With transition-state theory on ωB97M-V//r2SCAN+rVV10, we obtain for Si2H6 adsorbed on dried non-crystalline SiO$_{2}$ featuring exposed, strained Si sites and free OH groups at an areal density of 1.4 nm⁻² (surface cell area 1.45 nm², p = 10 Pa) (remark: not checked against measurements; a lower, reacted state exists; one patch of a glass that a learned potential made; the slab has a lower form) a log10 of the equilibrium fractional coverage by the intact molecule at 250 °C, ignoring reactions of -6.7.
Calculations on (cyclopentadienyl)trimethoxohafnium adsorbed on amorphous Al2O3 with 7.2 OH per nm² (1.11 nm² cell, gas at 10 Pa) with transition-state theory on rev-vdW-DF2//r2SCAN+rVV10 (remark: not checked against measurements; one patch of a glass that a learned potential made; the slab has a lower form) yield a log10 of the equilibrium fractional coverage by the intact molecule at 250 °C, ignoring reactions of -4.1.
With transition-state theory on r2SCAN+rVV10, we obtain for MoCl5 adsorbed on a full inhibitor layer of trichloro(propyl)silane (bound by Si(nPr)Cl3 + H* → SiC3H7Cl2* + HCl; 2.6 per nm²) on a-Si$_{3}$N$_{4}$ with 4.3 NH$_{2}$/nm² and 4.3 NH/nm² (surface cell area 1.16 nm², p = 10 Pa) (remark: not checked against measurements; one patch of a glass that a learned potential made; the slab has a lower form; with estimated vibrations) a log10 of the equilibrium fractional coverage by the intact molecule at 400 °C, ignoring reactions of -7.9.
With transition-state theory on optB88-vdW//r2SCAN+rVV10, we obtain for (cyclopentadienyl)tris(dimethylamido)hafnium adsorbed on a full inhibitor layer of butanal (bound by butanal → C4H7O* + ½ H2; 3.8 per nm²) on bare Ru(0001) (1.57 nm² cell, gas at 10 Pa) (remark: not checked against measurements; with estimated vibrations) a log10 of the equilibrium fractional coverage by the intact molecule at 250 °C, ignoring reactions of -6.9.
With transition-state theory on rev-vdW-DF2//r2SCAN+rVV10, we obtain for trimethylindium adsorbed on a full inhibitor layer of (dimethylamino)trimethylsilane (bound by SiMe3(NMe2) → SiC5H14N* + ½ H2; 2.0 per nm²) on bare Mo(110) (1.54 nm² cell, gas at 10 Pa) (remark: not checked against measurements; with estimated vibrations) a log10 of the equilibrium fractional coverage by the intact molecule at 250 °C, ignoring reactions of -9.7.
Calculations on MoO2Cl2 adsorbed on a full inhibitor layer of acetic acid (bound by AcOH → C2H3O2* + ½ H2; 6.7 per nm²), less one molecule per cell, on clean Cu(111) surface (surface cell area 1.48 nm², p = 10 Pa) with transition-state theory on optB88-vdW//r2SCAN+rVV10 (remark: not checked against measurements; it binds more strongly between the inhibitors; rates may be too high at low temperature; with estimated vibrations) yield a log10 of the equilibrium fractional coverage by the intact molecule at 400 °C, ignoring reactions of -8.1.
With transition-state theory on rev-vdW-DF2//r2SCAN+rVV10, we obtain for HfCl4 adsorbed on a full inhibitor layer of acetylacetone (enol) (bound by Hacac → C5H7O2* + ½ H2; 2.7 per nm²), less one molecule per cell, on clean W(110) surface (surface cell area 1.48 nm², p = 10 Pa) (remark: not checked against measurements; with estimated vibrations) a log10 of the equilibrium fractional coverage by the intact molecule at 250 °C, ignoring reactions of 0.0.
With transition-state theory on HSE06-D3(BJ)//r2SCAN+rVV10, we obtain for H2O adsorbed on a full inhibitor layer of aniline (bound by aniline + OH* → C6H6N* + H2O; 2.7 per nm²) on amorphous TiO$_{2}$ with 4.1 OH per 100 Å² of surface (surface cell area 1.46 nm², p = 10 Pa) (remark: r2SCAN+rVV10 missed its lab check on layers' densities and losses; one patch of a glass that a learned potential made) a log10 of the equilibrium fractional coverage by the intact molecule at 250 °C, ignoring reactions of -6.5.
With transition-state theory on optB88-vdW//r2SCAN+rVV10, we obtain for methoxo(methyl)bis(methylcyclopentadienyl)hafnium adsorbed on a full inhibitor layer of aniline (bound by aniline + OH* → C6H6N* + H2O; 4.2 per nm²) on amorphous HfO$_{2}$ with 6.7 OH per 100 Å² of surface (surface cell area 1.19 nm², p = 10 Pa) (remark: not checked against measurements; one patch of a glass that a learned potential made; with estimated vibrations) a log10 of the equilibrium fractional coverage by the intact molecule at 250 °C, ignoring reactions of -6.0.
Calculations on MoO2Cl2 adsorbed on a full inhibitor layer of diethyl sulfide (bound by Et2S → C2H5S* + C2H5*; 2.2 per nm²) on TiN (100), bare (surface cell area 1.78 nm², p = 10 Pa) with transition-state theory on optB88-vdW//r2SCAN+rVV10 (remark: not checked against measurements; with estimated vibrations) yield a log10 of the equilibrium fractional coverage by the intact molecule at 400 °C, ignoring reactions of 0.0.